Computed values

We ran DFT (LDA) on a bilayer of HfSSe (S-Hf-Se from the bottom) on HfSSe (Se-Hf-S from the bottom) in AcB AcB stacking (sites labeled bottom to top, uppercase for anions and lowercase for cations) (remark: not checked against measurements) and found that its valence band edge referenced to the upper vacuum level is -5.797 eV and its conduction band edge Ec relative to the vacuum level on the upper side is -5.388 eV.
We ran DFT (LDA) on a bilayer of WSiGeN4 (N-Ge-N-W-N-Si-N from the bottom) on MoSi2N4 in AbBcBbA BaAcAaB stacking (atomic planes listed from the bottom, A/B/C for anions, layers strained to share one in-plane unit cell) (remark: not checked against measurements) and found that its valence band edge referenced to the upper vacuum level is -4.819 eV and its conduction band edge Ec relative to the vacuum level on the upper side is -3.393 eV.
We ran rev-vdW-DF2 on 1L-HfS2 on polar 1L-CuGaP2Se6 ((√3×√3)R30° on (1×1), polar layer strained to fit, with HfS2 on its Cu-bearing face and its dipole pointing toward that face) (remark: not checked against measurements) and found that its valence band edge referenced to the upper vacuum level is -5.582 eV and its conduction band edge Ec relative to the vacuum level on the upper side is -5.345 eV.
When the ML HfSe2/ML Al2Se3 vdW heterostructure (Al2Se3 in the polar α-In2Se3 phase) (1×1 polar layer strained to the 1×1 HfSe2 lattice, with its polarization and tetrahedrally coordinated side toward the overlayer) is calculated with HSE06 on r²SCAN+rVV10 geometries (remark: not checked against measurements), the E_VBM − E_vac(top) at 0.24 of the way from Γ to M is -5.199 eV, the contribution of layer 1 from the bottom to the valence band maximum is 100 %, the contribution of layer 2 from the bottom to the valence band maximum is 0.00 %, the energy of the conduction band bottom at M with the top-side vacuum level set to zero is -4.823 eV, the contribution of layer 1 from the bottom to the conduction band minimum is 0.00 % and the contribution of layer 2 from the bottom to the conduction band minimum is 100 %.
When 1L-PtSe2 on polar 1L-CuBiP2Se6 (PtSe2 on the polar layer's Cu-free face, √3×√3 on 1×1 cells twisted by 30°, polar layer strained to fit with its dipole pointing away from the interface) is calculated with r²SCAN+rVV10 (remark: not checked against measurements), the valence band maximum relative to the vacuum above (at 0.47 of the way from Γ to M in the supercell's folded zone) is -5.852 eV, the contribution of layer 1 from the bottom to the valence band maximum is 54 %, the contribution of layer 2 from the bottom to the valence band maximum is 46 %, the conduction band minimum relative to the vacuum above (at 0.71 of the way from Γ to K in the supercell's folded zone) is -4.402 eV, the contribution of layer 1 from the bottom to the conduction band minimum is 9 % and the contribution of layer 2 from the bottom to the conduction band minimum is 91 %.
We ran rev-vdW-DF2 with spin-orbit coupling on 1L-PtS2 on polar 1L-CuGaP2Se6 ((√3×√3)R30° on (1×1), polar layer strained to fit, with PtS2 on its Cu-bearing face and its dipole pointing toward that face) (remark: not checked against measurements; the polarity is only the starting one, as the polar layer doesn't keep both) and found that its valence-band maximum (VBM) referenced to the upper vacuum level, at the zone-folded K point of the supercell is -5.477 eV, its contribution of layer 1 from the bottom to the valence band maximum is 98 %, its contribution of layer 2 from the bottom to the valence band maximum is 2 %, its conduction band minimum relative to the vacuum above (at K in the supercell's folded zone) is -4.881 eV, its contribution of layer 1 from the bottom to the conduction band minimum is 88 % and its contribution of layer 2 from the bottom to the conduction band minimum is 12 %.
We ran DFT (LDA) on SnGeSeTe in SnS-type monolayer form, Ge and Te up, Sn and Se down (optimized from a polar starting geometry) (remark: not checked against measurements) and found that its valence band edge referenced to the upper vacuum level is -4.449 eV and its conduction band edge Ec relative to the vacuum level on the upper side is -3.958 eV.
We ran HSE06 on r²SCAN+rVV10 geometries on a bilayer of GaSe-type GaInS2 (S-In-Ga-S from the bottom) on SnSe2 in AbC BccB stacking (sites lettered from the bottom, anions in capitals, strained to a common lattice) (remark: not checked against measurements) and found that its E_VBM − E_vac(top) at 0.22 of the way from Γ to M is -6.049 eV, its contribution of layer 1 from the bottom to the valence band maximum is 100 %, its contribution of layer 2 from the bottom to the valence band maximum is 0.00 %, its energy of the conduction band bottom at M with the top-side vacuum level set to zero is -4.665 eV, its contribution of layer 1 from the bottom to the conduction band minimum is 98 % and its contribution of layer 2 from the bottom to the conduction band minimum is 2 %.
We ran DFT (LDA) on an antiparallel-stacked InS bilayer (GaSe structure) in AbbA/BaaB stacking (sites labeled bottom to top, uppercase for anions and lowercase for cations) (remark: not checked against measurements) and found that its valence band edge referenced to the upper vacuum level is -6.269 eV and its conduction band edge Ec relative to the vacuum level on the upper side is -4.825 eV.
We ran r²SCAN+rVV10 on monolayer SnSSe on monolayer SnSe2, S-Sn-Se from the bottom, in AbC BcA stacking (atomic planes listed from the bottom, A/B/C for anions, layers strained to share one in-plane unit cell) (remark: not checked against measurements) and found that its E_VBM − E_vac(top) at 0.24 of the way from Γ to M is -5.967 eV, its contribution of layer 1 from the bottom to the valence band maximum is 100 %, its contribution of layer 2 from the bottom to the valence band maximum is 0.00 %, its energy of the conduction band bottom at M with the top-side vacuum level set to zero is -5.257 eV, its contribution of layer 1 from the bottom to the conduction band minimum is 24 % and its contribution of layer 2 from the bottom to the conduction band minimum is 76 %.
We ran HSE06 on r²SCAN+rVV10 geometries on a parallel bilayer of Bi2SeTe2 in AbCaB AbCaB stacking (sites labeled bottom to top, uppercase for anions and lowercase for cations) (remark: not checked against measurements) and found that its valence band edge Ev relative to the upper vacuum level (at fractional position 0.08 along the line from Γ to K) is -5.577 eV, its contribution of layer 1 from the bottom to the valence band maximum is 50 %, its contribution of layer 2 from the bottom to the valence band maximum is 50 %, its CBM at Γ vs. vacuum (top surface) is -4.487 eV, its contribution of layer 1 from the bottom to the conduction band minimum is 50 % and its contribution of layer 2 from the bottom to the conduction band minimum is 50 %.